First-principles data

Ta6Zn7 (R-3m); r²SCAN; E_f -0.15 eV per atom
HgCd2ZnSe4 (I-4); HSE; computed bandgap energy 1.24 eV
Ta3Be2AlC (Fd-3m); r²SCAN; E_f -0.44 eV per atom
Rb3ReO5 (P21); r2SCAN0; total magnetic moment per atom 0.00 μ_B/atom
LaYTi2O4N2 (Pc); r²SCAN; E_f -2.98 eV per atom
AlSn6O8(111) surface (F-43m); r²SCAN; specific surface energy 0.52 J/m^2
Cu9Al3Ge (P-43m); r2SCAN, from the Fermi surface; ⟨ħω_p⟩ 3.52 eV
Sn2TeI2 (R-3m), wavelength: 630, thickness: 500, diameter: 5, bias: 0, gap: HSE06, bands: semilocal; HSE06, with r2SCAN's spin-orbit correction; computed photodiode Eg 1.05 eV
BaPtP2O7 (Pnna); r2SCAN+rVV10; total magnetic moment per atom 0.00 μ_B/atom
MnNiAl2 (P4/mmm); r²SCAN; modulus of rigidity 77 GPa; modulus of elasticity 187 GPa
Ba4SrFeSb2O12 (I4/mmm); r2SCAN+U; modulus of rigidity 73 GPa; modulus of elasticity 183 GPa
MnPt3O8 (P2/m); HSE; computed bandgap energy 1.04 eV
Tb2Ni6InAl9 (P6/mmm); r²SCAN; calculated density 6.17 g cm⁻³; energy above the lowest-energy combination of other phases 24 meV per atom; density of states at the Fermi level 0.36 per eV per atom
CsCuSiS4 (I4/mcm), element: Cu; harmonic phonons in HSE06 (as a correction to r2SCAN's); one-dimensional root-mean-square displacement of copper at 0 K (HSE06) 0.0512 Å; one-dimensional root-mean-square displacement of copper at 298 K (HSE06) 0.172 Å
Nb3V3O8(101) surface (P2/m); r2SCAN+U; specific surface energy 1.85 J/m^2
Hf2Se (P-3m1); rev-vdW-DF2; volume 20.8 A^3/atom